Computed values

| Compound | Symmetry | System | Theory | Remark | Result |
|---|---|---|---|---|---|
| AuLa$_{5}$Pd$_{2}$ | I4/mcm | - | vdW-DF-cx | - | mean density of states in a window of roughly ±0.4 eV centred on E$_{F}$ 1.172 states/eV per atom |
| Fr$_{2}$Te$_{2}$Zn | C2/c | point defect Bi$_{\mathrm{Te}}$, 1 in 12 | r2SCAN | - | cell length a 10.79 angstrom; b 15.65 angstrom; lattice parameter c 7.263 angstrom; doped-site bond distance d$_{avg}$, averaged over the 2 nearest neighbours 2.767 angstrom; relative change in volume per atom 0.773 % |
| Co$_{2}$HfSi$_{2}$ | I4/mmm | point defect Ti$_{\mathrm{Hf}}$, 1 in 5 | HSE06 | - | mean density of states in a window of roughly ±0.4 eV centred on E$_{F}$ 0.294 states/eV per atom |
| Cr$_{2}$NiO$_{6}$Ti | R3 | point defect Zr$_{\mathrm{Ti}}$, 1 in 4 | GW (G0W0 from HSE06) | - | calculated largest gap near E$_{F}$ 4.253 eV; calculated energy separation between the highest filled and lowest empty states 4.253 eV |
| AlCuNiZr | F$\bar{4}$3m | point defect Fe$_{\mathrm{Cu}}$, 1 in 8 | HISS | - | mean density of states in a window of roughly ±0.4 eV centred on E$_{F}$ 0.247 states/eV per atom; spin polarisation in the vicinity of the Fermi level -15.17 % |
| Ir$_{5}$Mn(010) slab | Cmmm | 11.4 Å film | PBEsol | - | surface energy 3.16 J m⁻² |
| YFeB | P4/nmm | (100) surface, 7.0 Å film | PBEsol+SOC | - | surface energy 2.12 J m⁻² |
| BiKSSe | R3m | - | HSE06 | - | calculated largest gap near E$_{F}$ 1.913 eV; calculated energy separation between the highest filled and lowest empty states 1.913 eV |
| CrInO$_{3}$(0001) slab | R$\bar{3}$ | 9.4 Å film | PBEsol | - | surface energy 1.07 J m⁻² |
| SnTa$_{3}$ | P4/mmm | point defect Sn$_{\mathrm{Ta}}$[0] (site 1 of 2), 32-atom cell, Sn-rich | HSE06 | doubtful: it includes the strain energy of another functional's geometry | formation energy E$_{f}$ 1.02 eV |
| TiAl2 | Pmmn | (010) surface, 7.5 Å film | PBEsol | - | vacuum work function 4.06 eV |
| LiPdScSn(110) slab | F$\bar{4}$3m | 6.8 Å film | HSE06 | doubtful | vacuum work function 2.87 eV |
| O$_{3}$SnSr | Imma | point defect Ce$_{\mathrm{Sr}}$, 25% Ce | mBEEF | doubtful: the moment doesn't fit the electron count, so bands are partly filled on this k-mesh | total spin moment m$_{s}$ of the cell 1.208 μ_B; maximum local spin moment 1.095 μ_B |
| MnO$_{6}$SrTe(11$\bar{2}$0) slab | P312 | 10.2 Å film | r2SCAN | - | ionization energy 6.23 eV |
| NbCuAl2 | P4/mmm | Pd substituting for Cu, 1 in 8 | vdW-DF3-opt1 | - | substitution energy E$_{sub}$ -0.75 eV |
| Co$_{5}$V(100) slab | Cmmm | 8.7 Å film | SCAN+rVV10 | doubtful | mean density of states in a window of roughly ±0.2 eV centred on E$_{F}$ 0.703 states/eV per atom; spin polarisation in the vicinity of the Fermi level -37.99 %; maximum local spin moment 1.959 μ_B |